{"formula": "HfZrSe2Te2", "sg": "P2/m", "xc": "PBE+D3(BJ)", "average interlayer spacing [Å]": 6.418}
{"formula": "BiSbTe3", "sg": "P2_1/m, #11", "xc": "r²SCAN+D3(BJ)", "average interlayer spacing [Å]": 10.42}
{"formula": "HfSSe", "sg": "Cm, #8", "xc": "PBE+D3(BJ)", "average interlayer spacing [Å]": 5.962}
{"formula": "tungsten molybdenum sulfide (W2MoS6)", "sg": "Cm, #8", "xc": "PBE+D3(BJ)", "average interlayer spacing [Å]": 6.026}
{"formula": "Sb4SSe2Te3", "sg": "Cm, #8", "xc": "PBE+D3(BJ)", "average interlayer spacing [Å]": 9.618}
{"formula": "TiS3", "sg": "P21/m", "xc": "PBE+D3(BJ)", "average interlayer spacing [Å]": 8.599}
{"formula": "SbGaSe2Te", "sg": "Cm, #8", "xc": "PBE+D3(BJ)", "average interlayer spacing [Å]": 9.303}
{"formula": "titanium tin sulfide (TiSnS4)", "sg": "P2/m, #10", "xc": "PBE+D3(BJ)", "average interlayer spacing [Å]": 5.582}
{"formula": "BiSbBr6", "sg": "C2, #5", "xc": "PBE+D3(BJ)", "average interlayer spacing [Å]": 6.423}
{"formula": "TaWS2Se2", "sg": "Pm", "xc": "PBE+D3(BJ)", "average interlayer spacing [Å]": 6.151}
{"formula": "hafnium tantalum telluride (HfTaTe4)", "sg": "P2/m, #10", "xc": "PBE+D3(BJ)", "average interlayer spacing [Å]": 6.554}
{"formula": "VSnS2Se2", "sg": "C2/m, #12", "xc": "PBE+D3(BJ)", "average interlayer spacing [Å]": 5.643}
{"formula": "hafnium zirconium selenide (Hf2ZrSe6)", "sg": "C2/m, #12", "xc": "PBE+D3(BJ)", "average interlayer spacing [Å]": 6.069}
{"formula": "hafnium vanadium sulfide (HfVS4)", "sg": "C2/m, #12", "xc": "PBE+D3(BJ)", "average interlayer spacing [Å]": 5.641}
{"formula": "HfZrS4", "sg": "C2/m", "xc": "r²SCAN+D3(BJ)", "average interlayer spacing [Å]": 5.850}
{"formula": "PtPdTe2Se2", "sg": "Pm, #6", "xc": "PBE+D3(BJ)", "average interlayer spacing [Å]": 4.874}
{"formula": "MgP2SnS6", "sg": "C2, #5", "xc": "r²SCAN+rVV10", "average interlayer spacing [Å]": 6.549}
{"formula": "ZrSnS2Se2", "sg": "P2/m, #10", "xc": "PBE+D3(BJ)", "average interlayer spacing [Å]": 5.851}
{"formula": "HfTaSe2Te2", "sg": "Pm, #6", "xc": "PBE+D3(BJ)", "average interlayer spacing [Å]": 6.357}
{"formula": "ZrPtS2Se2", "sg": "Pm", "xc": "rev-vdW-DF2", "average interlayer spacing [Å]": 5.915}
{"formula": "aluminum chloride (AlCl3)", "sg": "C2/m, #12", "xc": "PBE+D3(BJ)", "average interlayer spacing [Å]": 5.869}
{"formula": "hafnium titanium sulfide (Hf2TiS6)", "sg": "C2/m, #12", "xc": "r²SCAN+D3(BJ)", "average interlayer spacing [Å]": 5.804}
{"formula": "indium sulfide (InS)", "sg": "C2/m, #12", "xc": "PBE+D3(BJ)", "average interlayer spacing [Å]": 3.962}
{"formula": "hafnium zirconium selenide (HfZrSe4)", "sg": "P2_1/m, #11", "xc": "PBE+D3(BJ)", "average interlayer spacing [Å]": 6.056}
{"formula": "Sn2S3Se", "sg": "Pm, #6", "xc": "PBE+D3(BJ)", "average interlayer spacing [Å]": 5.856}
{"formula": "In2Ga2Se3Te", "sg": "Pm, #6", "xc": "PBE+D3(BJ)", "average interlayer spacing [Å]": 8.267}
{"formula": "titanium molybdenum sulfide (TiMoS4)", "sg": "Cm, #8", "xc": "PBE+D3(BJ)", "average interlayer spacing [Å]": 5.755}
{"formula": "Hf2Se3Te", "sg": "Cm", "xc": "PBE+D3(BJ)", "average interlayer spacing [Å]": 6.264}
{"formula": "Hf2ZrS3Se3", "sg": "Cm, #8", "xc": "PBE+D3(BJ)", "average interlayer spacing [Å]": 5.939}
{"formula": "Ga3Te2Se", "sg": "Cm, #8", "xc": "PBE+D3(BJ)", "average interlayer spacing [Å]": 7.237}
{"formula": "SnSSe", "sg": "C2/m", "xc": "PBE+D3(BJ)", "average interlayer spacing [Å]": 5.912}
{"formula": "W3MoSTe7", "sg": "Pm", "xc": "PBE+D3(BJ)", "average interlayer spacing [Å]": 13.36}